Relaxed structures from a DFT study of Sb on Au's site at the 1/2⟨110⟩ 60° dislocation in Au (Fm-3m)

They can include metastable forms and reference structures, such as a clean host or a free molecule. Learned potentials proposed many of the starting structures, and made any amorphous part.

The defect in the dipole's cell (Au629Sb), relaxed in PBEsol with the first 426 atoms held:
630
Lattice="43.9403 0 -0.7218 1.2405 28.2963 0.7132 0 0 8.6613" pbc="T T T"
Au 30.898 0.944 -0.379
Au 36.045 0.956 -0.277
Au 27.482 3.318 -0.309
Au 32.586 3.256 -0.284
Au 22.343 3.484 -0.265
Au 42.462 10.467 -0.264
Au 44.093 12.923 -0.321
Au 37.706 3.279 -0.156
Au 29.203 5.614 -0.243
Au 34.266 5.583 -0.192
Au 24.117 5.735 -0.234
Au 30.933 7.942 -0.177
Au 25.957 8.037 -0.189
Au 40.888 8.031 -0.162
Au 37.557 10.347 -0.157
Au 39.202 12.779 -0.186
Au 40.848 15.215 -0.201
Au 42.473 17.647 -0.219
Au 41.219 1.049 -0.068
Au 39.33 5.637 -0.109
Au 35.922 7.942 -0.146
Au 32.637 10.303 -0.128
Au 27.719 10.375 -0.126
Au 29.42 12.727 -0.066
Au 34.316 12.698 -0.105
Au 35.974 15.122 -0.09
Au 37.597 17.567 -0.061
Au 42.842 3.41 -0.025
Au 31.095 15.093 -0.016
Au 32.749 17.485 0.031
Au 39.181 20.022 -0.03
Au 34.386 19.933 0.081
Au 32.21 22.332 0.143
Au 37.485 22.38 0.122
Au 33.931 24.628 0.185
Au 3.418 10.666 0.269
Au 39.146 24.696 0.317
Au 30.442 26.945 0.264
Au 35.608 26.94 0.29
Au 1.867 8.208 0.388
Au 1.799 15.387 0.369
Au 40.818 26.998 0.543
Au 42.774 22.468 0.58
Au 0.494 5.775 0.713
Au 44.384 24.811 0.692
Au 2.457 1.239 0.805
Au 4.097 3.591 0.917
Au 33.466 0.942 1.093
Au 28.332 0.979 1.065
Au 7.662 1.351 1.085
Au 30.035 3.273 1.136
Au 35.143 3.259 1.212
Au 24.919 3.391 1.15
Au 19.751 3.582 1.217
Au 31.735 5.588 1.218
Au 26.666 5.664 1.198
Au 21.545 5.822 1.233
Au 5.761 5.899 1.224
Au 43.357 8.107 1.224
Au 40.011 10.398 1.245
Au 41.647 12.837 1.196
Au 43.294 15.285 1.17
Au 38.634 0.983 1.28
Au 9.334 3.659 1.262
Au 14.542 3.7 1.284
Au 36.798 5.597 1.295
Au 16.305 5.97 1.303
Au 33.429 7.931 1.283
Au 28.44 7.978 1.257
Au 38.409 7.977 1.301
Au 23.492 8.119 1.263
Au 18.646 8.322 1.307
Au 30.175 10.324 1.317
Au 35.1 10.313 1.308
Au 36.76 12.731 1.304
Au 38.409 15.168 1.304
Au 40.026 17.601 1.315
Au 41.597 20.023 1.274
Au 43.805 1.14 1.448
Au 40.27 3.332 1.357
Au 41.872 5.698 1.374
Au 11.007 5.981 1.366
Au 9.122 8.33 1.445
Au 13.89 8.419 1.369
Au 31.869 12.694 1.362
Au 33.537 15.089 1.395
Au 35.174 17.517 1.433
Au 10.721 10.801 1.496
Au 36.775 19.988 1.486
Au 4.005 22.616 1.545
Au 2.067 27.171 1.468
Au 5.866 10.718 1.619
Au 7.485 13.149 1.627
Au 9.132 15.587 1.625
Au 32.012 19.907 1.557
Au 7.477 20.34 1.625
Au 34.857 22.341 1.558
Au 31.326 24.63 1.641
Au 5.604 24.982 1.56
Au 7.237 27.334 1.633
Au 4.296 8.295 1.67
Au 4.246 15.476 1.737
Au 5.88 17.917 1.686
Au 2.531 20.204 1.712
Au 40.108 22.419 1.679
Au 36.535 24.66 1.654
Au 33.023 26.926 1.703
Au 0.971 10.565 1.813
Au 2.598 13.026 1.765
Au 0.98 17.745 1.847
Au 38.207 26.967 1.826
Au 41.772 24.726 1.986
Au 43.414 27.073 2.108
Au 1.488 3.501 2.22
Au 3.093 5.848 2.314
Au 5.052 1.319 2.366
Au 30.898 0.944 2.508
Au 36.045 0.956 2.61
Au 10.262 1.38 2.627
Au 27.482 3.318 2.578
Au 32.586 3.256 2.603
Au 22.343 3.484 2.622
Au 6.723 3.623 2.591
Au 29.203 5.614 2.644
Au 42.462 10.467 2.623
Au 44.093 12.923 2.566
Au 44.024 20.101 2.555
Au 37.706 3.279 2.731
Au 11.938 3.695 2.737
Au 17.148 3.66 2.698
Au 34.266 5.583 2.695
Au 24.117 5.735 2.653
Au 18.942 5.908 2.709
Au 30.933 7.942 2.711
Au 35.922 7.942 2.741
Au 25.957 8.037 2.698
Au 40.888 8.031 2.725
Au 21.054 8.219 2.725
Au 37.557 10.347 2.73
Au 39.202 12.779 2.701
Au 40.848 15.215 2.687
Au 42.473 17.647 2.668
Au 41.219 1.049 2.819
Au 39.33 5.637 2.779
Au 8.383 5.939 2.796
Au 13.651 5.997 2.784
Au 11.514 8.386 2.846
Au 16.263 8.397 2.781
Au 32.637 10.303 2.759
Au 27.719 10.375 2.761
Au 29.42 12.727 2.821
Au 34.316 12.698 2.782
Au 35.974 15.122 2.797
Au 37.597 17.567 2.826
Au 42.842 3.41 2.863
Au 13.146 10.839 2.897
Au 31.095 15.093 2.871
Au 32.749 17.485 2.918
Au 39.181 20.022 2.857
Au 1.439 22.538 2.922
Au 3.031 24.902 2.941
Au 6.713 8.3 2.967
Au 8.297 10.752 2.992
Au 9.92 13.196 3.019
Au 34.386 19.933 2.969
Au 32.21 22.332 3.03
Au 37.485 22.38 3.009
Au 6.548 22.679 3.028
Au 4.653 27.264 2.984
Au 5.044 13.1 3.134
Au 6.69 15.538 3.118
Au 8.333 17.971 3.086
Au 4.998 20.283 3.091
Au 33.931 24.628 3.072
Au 8.168 25.039 3.072
Au 3.418 10.666 3.156
Au 3.428 17.845 3.199
Au 39.146 24.696 3.204
Au 30.442 26.945 3.151
Au 35.608 26.94 3.177
Au 9.827 27.364 3.191
Au 1.867 8.208 3.275
Au 1.799 15.387 3.256
Au 40.818 26.998 3.43
Au 42.774 22.468 3.467
Au 0.494 5.775 3.6
Au 44.384 24.811 3.579
Au 2.457 1.239 3.692
Au 4.097 3.591 3.804
Au 33.466 0.942 3.98
Au 28.332 0.979 3.952
Au 7.662 1.351 3.972
Au 30.035 3.273 4.023
Au 24.919 3.391 4.037
Au 35.143 3.259 4.099
Au 19.751 3.582 4.104
Au 9.334 3.659 4.149
Au 31.735 5.588 4.105
Au 26.666 5.664 4.085
Au 21.545 5.822 4.12
Au 5.761 5.899 4.111
Au 28.44 7.978 4.144
Au 43.357 8.107 4.111
Au 40.011 10.398 4.132
Au 41.647 12.837 4.083
Au 43.294 15.285 4.057
Au 38.634 0.983 4.167
Au 40.27 3.332 4.244
Au 14.542 3.7 4.171
Au 36.798 5.597 4.182
Au 16.305 5.97 4.191
Au 33.429 7.931 4.17
Au 38.409 7.977 4.188
Au 23.492 8.119 4.15
Au 18.646 8.322 4.194
Au 30.175 10.324 4.204
Au 35.1 10.313 4.195
Au 31.869 12.694 4.249
Au 36.76 12.731 4.191
Au 38.409 15.168 4.191
Au 40.026 17.601 4.202
Au 41.597 20.023 4.161
Au 43.805 1.14 4.335
Au 41.872 5.698 4.261
Au 11.007 5.981 4.253
Au 9.122 8.33 4.332
Au 13.89 8.419 4.257
Au 33.537 15.089 4.282
Au 35.174 17.517 4.32
Au 10.721 10.801 4.383
Au 32.012 19.907 4.444
Au 36.775 19.988 4.373
Au 34.857 22.341 4.445
Au 4.005 22.616 4.433
Au 5.604 24.982 4.447
Au 2.067 27.171 4.355
Au 5.866 10.718 4.506
Au 7.485 13.149 4.514
Au 9.132 15.587 4.512
Au 7.477 20.34 4.512
Au 31.326 24.63 4.528
Au 36.535 24.66 4.541
Au 7.237 27.334 4.52
Au 4.296 8.295 4.557
Au 4.246 15.476 4.624
Au 5.88 17.917 4.573
Au 2.531 20.204 4.599
Au 40.108 22.419 4.566
Au 33.023 26.926 4.59
Au 0.971 10.565 4.7
Au 2.598 13.026 4.652
Au 0.98 17.745 4.734
Au 38.207 26.968 4.713
Au 41.772 24.726 4.873
Au 43.414 27.073 4.996
Au 1.488 3.501 5.107
Au 3.093 5.848 5.201
Au 5.052 1.319 5.253
Au 30.898 0.944 5.395
Au 44.024 20.101 5.442
Au 36.045 0.956 5.497
Au 10.262 1.38 5.514
Au 27.482 3.318 5.465
Au 32.586 3.256 5.49
Au 22.343 3.484 5.51
Au 6.723 3.623 5.478
Au 29.203 5.614 5.531
Au 24.117 5.735 5.54
Au 42.462 10.467 5.51
Au 44.093 12.923 5.453
Au 37.706 3.279 5.618
Au 11.938 3.695 5.624
Au 17.148 3.66 5.586
Au 34.266 5.583 5.582
Au 18.942 5.908 5.596
Au 30.933 7.942 5.598
Au 35.922 7.942 5.628
Au 25.957 8.037 5.586
Au 40.888 8.031 5.612
Au 21.054 8.219 5.612
Au 32.637 10.303 5.647
Au 37.557 10.347 5.617
Au 27.719 10.375 5.648
Au 39.202 12.779 5.588
Au 40.848 15.215 5.574
Au 42.473 17.647 5.555
Au 41.219 1.049 5.706
Au 39.33 5.637 5.666
Au 8.383 5.94 5.683
Au 13.651 5.997 5.671
Au 11.514 8.386 5.733
Au 16.263 8.397 5.668
Au 29.42 12.727 5.709
Au 34.316 12.698 5.669
Au 35.974 15.122 5.685
Au 37.597 17.567 5.713
Au 39.181 20.022 5.744
Au 42.842 3.41 5.75
Au 13.145 10.839 5.784
Au 31.095 15.093 5.758
Au 32.749 17.485 5.805
Au 1.439 22.538 5.809
Au 3.031 24.902 5.828
Au 6.713 8.3 5.855
Au 8.297 10.752 5.879
Au 9.92 13.196 5.906
Au 34.386 19.933 5.856
Au 32.21 22.332 5.917
Au 37.485 22.38 5.896
Au 6.548 22.679 5.916
Au 4.653 27.264 5.871
Au 3.418 10.666 6.043
Au 5.044 13.1 6.021
Au 6.69 15.538 6.005
Au 8.333 17.971 5.973
Au 4.998 20.283 5.978
Au 33.931 24.628 5.959
Au 8.168 25.039 5.959
Au 30.442 26.945 6.038
Au 1.799 15.387 6.143
Au 3.428 17.845 6.086
Au 39.146 24.696 6.091
Au 35.608 26.94 6.064
Au 9.827 27.364 6.078
Au 1.867 8.208 6.162
Au 40.818 26.998 6.317
Au 42.774 22.468 6.354
Au 0.494 5.775 6.487
Au 44.384 24.811 6.466
Au 2.457 1.239 6.579
Au 4.097 3.591 6.692
Au 28.332 0.979 6.839
Au 33.466 0.942 6.867
Au 7.662 1.351 6.859
Au 30.035 3.273 6.91
Au 24.919 3.391 6.925
Au 43.294 15.285 6.944
Au 35.143 3.259 6.987
Au 19.751 3.582 6.991
Au 9.334 3.659 7.037
Au 31.735 5.588 6.992
Au 26.666 5.664 6.973
Au 21.545 5.822 7.007
Au 5.761 5.899 6.998
Au 28.44 7.978 7.031
Au 23.492 8.119 7.038
Au 43.357 8.107 6.999
Au 40.011 10.398 7.019
Au 41.647 12.837 6.971
Au 41.597 20.023 7.048
Au 38.634 0.983 7.053
Au 40.27 3.332 7.131
Au 14.542 3.7 7.058
Au 36.798 5.597 7.069
Au 41.872 5.698 7.149
Au 11.007 5.981 7.14
Au 16.305 5.97 7.078
Au 33.429 7.931 7.057
Au 38.409 7.977 7.075
Au 18.646 8.322 7.081
Au 13.89 8.419 7.144
Au 30.175 10.324 7.091
Au 35.1 10.313 7.083
Au 31.869 12.694 7.136
Au 36.76 12.731 7.079
Au 38.409 15.168 7.079
Au 40.026 17.601 7.09
Au 43.805 1.14 7.223
Au 9.122 8.33 7.219
Au 33.537 15.089 7.17
Au 35.174 17.517 7.208
Au 2.067 27.171 7.242
Au 10.721 10.801 7.27
Au 32.012 19.907 7.332
Au 36.775 19.988 7.26
Au 34.857 22.341 7.333
Au 4.005 22.616 7.32
Au 5.604 24.982 7.334
Au 4.296 8.295 7.444
Au 5.866 10.718 7.393
Au 7.485 13.149 7.402
Au 9.132 15.587 7.399
Au 7.477 20.34 7.399
Au 31.326 24.63 7.415
Au 36.535 24.66 7.429
Au 7.237 27.334 7.407
Au 2.598 13.026 7.539
Au 4.246 15.476 7.511
Au 5.88 17.917 7.461
Au 2.531 20.204 7.486
Au 40.108 22.419 7.454
Au 33.023 26.926 7.478
Au 0.971 10.565 7.586
Au 0.98 17.745 7.621
Au 38.207 26.967 7.601
Au 41.772 24.726 7.76
Au 43.414 27.073 7.883
Au 1.488 3.502 7.994
Au 5.052 1.319 8.14
Au 3.093 5.848 8.088
Au 44.024 20.101 8.33
Au 10.262 1.38 8.401
Au 6.723 3.623 8.365
Au 11.938 3.695 8.511
Au 17.148 3.66 8.472
Au 18.942 5.908 8.483
Au 21.054 8.219 8.499
Au 8.383 5.939 8.569
Au 13.651 5.997 8.558
Au 11.514 8.386 8.62
Au 16.263 8.397 8.555
Au 6.713 8.3 8.741
Au 13.146 10.839 8.671
Au 1.439 22.538 8.695
Au 3.031 24.902 8.715
Au 8.297 10.752 8.766
Au 9.92 13.196 8.793
Au 6.548 22.679 8.802
Au 8.168 25.039 8.846
Au 4.653 27.264 8.757
Au 5.044 13.1 8.908
Au 6.69 15.538 8.892
Au 8.333 17.971 8.86
Au 4.998 20.283 8.865
Au 3.428 17.845 8.973
Au 9.827 27.364 8.965
Au 25.766 1.052 -0.357
Au 20.599 1.25 -0.285
Au 24.544 12.892 -0.037
Au 26.218 15.231 0.033
Au 21.357 15.431 0.071
Au 27.9 17.572 0.098
Au 23.056 17.785 0.141
Au 29.643 19.94 0.146
Au 24.861 20.132 0.2
Sb 19.931 20.311 0.225
Au 26.932 22.439 0.218
Au 28.723 24.681 0.23
Au 21.799 22.646 0.276
Au 23.549 24.881 0.304
Au 25.282 27.109 0.326
Au 18.385 25.038 0.351
Au 20.11 27.303 0.399
Au 23.185 1.146 1.119
Au 18.012 1.338 1.195
Au 12.846 1.403 1.218
Au 25.276 10.453 1.323
Au 20.42 10.664 1.356
Au 15.572 10.828 1.417
Au 26.978 12.796 1.391
Au 22.113 12.997 1.425
Au 12.355 13.233 1.533
Au 17.238 13.186 1.471
Au 28.654 15.142 1.454
Au 23.789 15.338 1.496
Au 18.914 15.521 1.532
Au 30.323 17.502 1.511
Au 14.02 15.63 1.563
Au 25.479 17.68 1.566
Au 20.625 17.838 1.61
Au 10.786 18.007 1.618
Au 15.705 18.001 1.606
Au 27.264 20.025 1.618
Au 12.443 20.393 1.639
Au 29.559 22.367 1.625
Au 9.078 22.724 1.625
Au 22.434 20.227 1.679
Au 17.397 20.36 1.685
Au 24.343 22.53 1.697
Au 14.135 22.742 1.704
Au 19.195 22.711 1.75
Au 26.126 24.768 1.713
Au 10.729 25.065 1.705
Au 27.861 27.009 1.735
Au 20.954 24.964 1.78
Au 15.833 25.066 1.788
Au 22.69 27.207 1.808
Au 12.404 27.384 1.826
Au 17.535 27.367 1.861
Au 25.762 1.049 2.531
Au 20.599 1.248 2.602
Au 15.426 1.394 2.66
Au 22.844 10.553 2.779
Au 17.996 10.766 2.828
Au 24.544 12.891 2.85
Au 19.678 13.101 2.89
Au 14.797 13.237 2.942
Au 26.219 15.232 2.919
Au 21.361 15.426 2.965
Au 11.575 15.622 3.032
Au 16.472 15.607 2.989
Au 27.9 17.573 2.984
Au 23.059 17.782 3.031
Au 18.169 17.961 3.047
Au 29.646 19.941 3.031
Au 13.245 18.02 3.05
Au 24.864 20.13 3.093
Au 19.925 20.302 3.135
Au 9.956 20.379 3.067
Au 14.922 20.389 3.106
Au 26.93 22.437 3.105
Au 11.606 22.743 3.113
Au 28.721 24.68 3.118
Au 21.757 22.612 3.166
Au 16.657 22.73 3.172
Au 23.526 24.864 3.192
Au 18.379 25.041 3.243
Au 13.283 25.073 3.204
Au 25.272 27.1 3.213
Au 20.109 27.299 3.287
Au 14.97 27.391 3.301
Au 23.183 1.144 4.006
Au 18.012 1.338 4.081
Au 12.845 1.403 4.105
Au 25.276 10.453 4.21
Au 20.42 10.664 4.244
Au 15.572 10.831 4.304
Au 26.978 12.796 4.278
Au 22.115 12.991 4.313
Au 28.654 15.142 4.341
Au 12.356 13.234 4.42
Au 17.239 13.196 4.357
Au 23.792 15.336 4.384
Au 18.918 15.542 4.416
Au 14.023 15.634 4.449
Au 30.323 17.502 4.398
Au 25.482 17.677 4.453
Au 20.623 17.879 4.482
Au 10.786 18.007 4.505
Au 15.71 18.01 4.491
Au 27.272 20.025 4.504
Au 22.412 20.223 4.547
Au 12.436 20.394 4.527
Au 29.556 22.366 4.512
Au 9.077 22.724 4.513
Au 17.427 20.364 4.555
Au 24.325 22.525 4.581
Au 14.131 22.746 4.593
Au 19.196 22.689 4.619
Au 26.115 24.763 4.598
Au 10.728 25.064 4.593
Au 27.858 27.007 4.622
Au 20.947 24.956 4.666
Au 15.828 25.068 4.676
Au 22.686 27.202 4.696
Au 12.404 27.383 4.714
Au 17.531 27.374 4.748
Au 25.762 1.049 5.417
Au 20.598 1.248 5.488
Au 15.426 1.393 5.549
Au 22.845 10.552 5.668
Au 17.996 10.769 5.713
Au 24.544 12.891 5.737
Au 19.677 13.106 5.775
Au 14.797 13.236 5.828
Au 26.22 15.231 5.808
Au 21.36 15.432 5.839
Au 11.574 15.623 5.918
Au 16.471 15.607 5.874
Au 27.901 17.573 5.872
Au 23.061 17.784 5.913
Au 13.245 18.02 5.937
Au 18.169 17.962 5.93
Au 29.646 19.942 5.922
Au 24.867 20.129 5.966
Au 19.931 20.303 5.98
Au 9.956 20.379 5.957
Au 14.924 20.388 5.98
Au 26.928 22.437 5.991
Au 21.755 22.611 6.048
Au 11.606 22.743 6.001
Au 28.72 24.68 6.003
Au 16.658 22.73 6.054
Au 23.524 24.863 6.078
Au 18.378 25.045 6.117
Au 13.283 25.072 6.094
Au 25.272 27.1 6.099
Au 20.108 27.301 6.173
Au 14.97 27.39 6.19
Au 23.184 1.145 6.892
Au 18.012 1.338 6.969
Au 12.846 1.403 6.992
Au 25.276 10.453 7.097
Au 20.419 10.665 7.13
Au 15.571 10.829 7.19
Au 26.978 12.796 7.166
Au 22.112 12.998 7.2
Au 17.237 13.19 7.243
Au 28.655 15.142 7.229
Au 12.355 13.233 7.306
Au 23.789 15.337 7.271
Au 18.913 15.528 7.301
Au 14.019 15.631 7.335
Au 30.323 17.502 7.285
Au 25.48 17.679 7.341
Au 20.628 17.843 7.352
Au 10.786 18.007 7.391
Au 15.703 18 7.377
Au 27.264 20.024 7.393
Au 22.441 20.226 7.418
Au 12.445 20.393 7.414
Au 17.398 20.353 7.422
Au 29.557 22.367 7.399
Au 9.077 22.724 7.4
Au 24.339 22.529 7.464
Au 14.135 22.741 7.48
Au 19.194 22.716 7.488
Au 26.124 24.768 7.483
Au 10.729 25.065 7.48
Au 27.86 27.008 7.508
Au 20.954 24.967 7.552
Au 15.833 25.064 7.564
Au 22.689 27.208 7.583
Au 12.404 27.384 7.601
Au 17.535 27.367 7.636
Au 15.427 1.391 8.435
Au 22.844 10.554 8.553
Au 17.996 10.765 8.601
Au 19.677 13.101 8.663
Au 14.794 13.231 8.716
Au 11.573 15.622 8.806
Au 16.462 15.589 8.763
Au 18.152 17.923 8.821
Au 13.243 18.018 8.824
Au 9.958 20.379 8.843
Au 14.93 20.384 8.875
Au 11.607 22.743 8.887
Au 16.664 22.725 8.943
Au 13.285 25.072 8.979
Au 14.97 27.39 9.076

The defect in the perfect supercell (Au242Sb), relaxed in PBEsol with the first 39 atoms held:
243
Lattice="22.5026 0 1.4436 12.5015 21.2157 1.4436 0 0 8.6613" pbc="T T T"
Au 7.501 7.072 1.444
Au 9.168 9.429 1.444
Au 8.334 4.715 2.887
Au 10.001 7.072 2.887
Au 6.667 9.429 2.887
Au 11.668 9.429 2.887
Au 26.67 9.429 2.887
Au 18.336 11.787 2.887
Au 23.336 11.787 2.887
Au 20.002 14.144 2.887
Au 21.669 16.501 2.887
Au 7.501 7.072 4.331
Au 9.168 9.429 4.331
Au 20.836 11.787 4.331
Au 22.503 14.144 4.331
Au 8.334 4.715 5.774
Au 10.001 7.072 5.774
Au 6.667 9.429 5.774
Au 11.668 9.429 5.774
Au 26.67 9.429 5.774
Au 18.336 11.787 5.774
Au 23.336 11.787 5.774
Au 20.002 14.144 5.774
Au 21.669 16.501 5.774
Au 7.501 7.072 7.218
Au 9.168 9.429 7.218
Au 20.836 11.787 7.218
Au 22.503 14.144 7.218
Au 8.334 4.715 8.661
Au 10.001 7.072 8.661
Au 6.667 9.429 8.661
Au 11.668 9.429 8.661
Au 26.67 9.429 8.661
Au 18.336 11.787 8.661
Au 23.336 11.787 8.661
Au 20.002 14.144 8.661
Au 21.669 16.501 8.661
Au 20.836 11.787 10.105
Au 22.503 14.144 10.105
Au 0.048 -0.001 0.028
Au 7.506 0.001 1.449
Au 5.835 4.715 1.449
Au 10.831 4.716 1.447
Au 12.5 7.072 1.447
Au 14.169 9.426 1.448
Au 15.836 11.788 1.447
Au 2.53 -0.002 1.463
Au 12.492 0 1.456
Au 17.459 -0.001 1.481
Au 4.174 2.358 1.454
Au 9.166 2.359 1.45
Au 14.161 2.359 1.455
Au 19.154 2.395 1.473
Au 15.832 4.718 1.453
Au 17.5 7.08 1.452
Au 10.833 11.781 1.45
Au 12.503 14.133 1.453
Au 14.172 16.497 1.454
Au 5.023 -0.001 2.897
Au 9.995 0 2.895
Au 14.974 0.002 2.91
Au 1.669 2.354 2.898
Au 6.67 2.359 2.894
Au 11.662 2.358 2.895
Au 16.654 2.367 2.904
Au 21.67 2.357 2.899
Au 3.333 4.714 2.894
Au 13.33 4.716 2.893
Au 18.326 4.738 2.903
Au 23.335 4.713 2.898
Au 5.001 7.072 2.889
Au 14.999 7.074 2.894
Au 20.003 7.08 2.896
Au 25.004 7.072 2.891
Au 16.667 9.434 2.89
Au 21.67 9.432 2.892
Au 8.333 11.783 2.893
Au 13.337 11.779 2.892
Au 28.335 11.785 2.89
Au 10 14.134 2.899
Au 15.006 14.14 2.893
Au 25.001 14.143 2.891
Au 30 14.136 2.897
Au 11.678 16.475 2.908
Au 16.674 16.501 2.894
Au 26.665 16.497 2.897
Au 31.668 16.482 2.904
Au 13.35 18.848 2.902
Au 33.352 18.816 2.92
Au 18.342 18.858 2.894
Au 23.334 18.857 2.895
Au 28.326 18.851 2.904
Au 7.508 0 4.341
Au 12.48 0.001 4.343
Au 17.487 0.01 4.349
Au 4.172 2.358 4.339
Au 9.166 2.358 4.337
Au 14.156 2.363 4.342
Au 19.158 2.371 4.341
Au 5.835 4.715 4.334
Au 10.832 4.715 4.335
Au 15.824 4.721 4.341
Au 20.833 4.718 4.34
Au 12.5 7.072 4.334
Au 17.495 7.089 4.34
Au 22.503 7.071 4.336
Au 14.168 9.429 4.337
Au 19.169 9.434 4.335
Au 24.17 9.429 4.332
Au 10.835 11.782 4.336
Au 15.836 11.786 4.336
Au 25.835 11.786 4.332
Au 12.509 14.125 4.341
Au 17.504 14.143 4.335
Au 27.502 14.143 4.337
Au 14.18 16.493 4.342
Au 19.171 16.501 4.335
Au 24.169 16.5 4.336
Au 29.171 16.5 4.344
Au 15.849 18.852 4.341
Au 20.838 18.858 4.338
Au 25.832 18.857 4.343
Au 12.518 21.205 4.338
Au 30.836 18.855 4.35
Au 32.504 21.213 4.364
Au 0.044 0 5.763
Au 5.011 0 5.784
Au 9.998 -0.001 5.787
Au 14.973 0.001 5.779
Au 20.004 0.002 5.766
Au 1.678 2.364 5.782
Au 6.67 2.358 5.782
Au 11.662 2.358 5.784
Au 16.654 2.367 5.785
Au 21.671 2.36 5.781
Au 3.339 4.718 5.78
Au 13.33 4.715 5.784
Au 18.326 4.74 5.778
Au 23.336 4.715 5.782
Au 5.003 7.072 5.776
Au 14.998 7.075 5.784
Au 20.004 7.081 5.781
Au 25.004 7.072 5.778
Au 16.667 9.436 5.783
Au 21.671 9.432 5.776
Au 8.333 11.783 5.777
Au 13.337 11.78 5.785
Au 28.336 11.787 5.777
Au 10.001 14.135 5.784
Au 15.005 14.14 5.783
Au 25.003 14.144 5.777
Au 30.003 14.144 5.783
Au 11.678 16.477 5.782
Au 16.674 16.5 5.784
Au 26.671 16.501 5.783
Au 31.674 16.497 5.789
Au 13.351 18.847 5.782
Au 33.349 18.844 5.789
Au 18.343 18.858 5.783
Au 23.334 18.857 5.783
Au 28.336 18.861 5.789
Au 15.031 21.213 5.777
Au 2.52 0.004 7.226
Au 7.502 0 7.227
Au 12.494 -0.002 7.23
Au 17.456 0 7.216
Au 4.176 2.36 7.227
Au 9.166 2.358 7.224
Au 14.161 2.357 7.231
Au 19.155 2.399 7.21
Au 5.837 4.716 7.222
Au 10.832 4.715 7.222
Au 15.832 4.718 7.228
Au 20.839 4.732 7.225
Au 12.499 7.072 7.222
Au 17.501 7.082 7.228
Au 22.506 7.079 7.223
Au 14.168 9.427 7.225
Au 19.17 9.434 7.221
Au 24.171 9.431 7.219
Au 10.834 11.782 7.223
Au 15.835 11.789 7.225
Au 25.836 11.787 7.218
Au 12.503 14.134 7.228
Au 17.503 14.143 7.222
Au 27.502 14.143 7.224
Au 14.172 16.497 7.23
Au 19.172 16.5 7.222
Au 24.168 16.5 7.222
Au 29.171 16.501 7.228
Au 15.844 18.856 7.229
Au 20.838 18.857 7.224
Au 25.831 18.857 7.228
Au 30.837 18.857 7.232
Au 5.009 0.001 8.67
Au 10.001 0 8.67
Sb 20.003 0 8.674
Au 1.68 2.362 8.675
Au 6.67 2.36 8.669
Au 11.662 2.359 8.669
Au 16.661 2.359 8.674
Au 21.694 2.393 8.671
Au 3.338 4.716 8.67
Au 13.332 4.715 8.669
Au 18.332 4.732 8.672
Au 23.35 4.732 8.67
Au 5.002 7.072 8.664
Au 15.001 7.072 8.669
Au 20.004 7.083 8.67
Au 25.008 7.078 8.666
Au 16.67 9.433 8.667
Au 21.671 9.434 8.665
Au 8.332 11.782 8.665
Au 13.335 11.782 8.669
Au 28.335 11.784 8.663
Au 9.999 14.132 8.671
Au 15.002 14.143 8.67
Au 25.001 14.144 8.664
Au 30.001 14.137 8.668
Au 11.672 16.483 8.674
Au 16.672 16.5 8.67
Au 26.666 16.5 8.669
Au 31.668 16.485 8.674
Au 33.353 18.82 8.657
Au 13.344 18.856 8.673
Au 18.342 18.857 8.67
Au 23.334 18.856 8.669
Au 28.324 18.853 8.673
Au 20.838 4.73 10.116
Au 22.505 7.078 10.113
Au 19.169 9.434 10.11
Au 24.17 9.431 10.107
Au 25.834 11.785 10.106
Au 17.504 14.143 10.108
Au 27.498 14.136 10.11
Au 19.172 16.501 10.108
Au 24.167 16.499 10.11
Au 29.157 16.482 10.117
Au 30.813 18.822 10.121
Au 15.843 18.858 10.114
Au 20.839 18.858 10.111
Au 25.829 18.855 10.116
Au 27.484 21.211 10.121
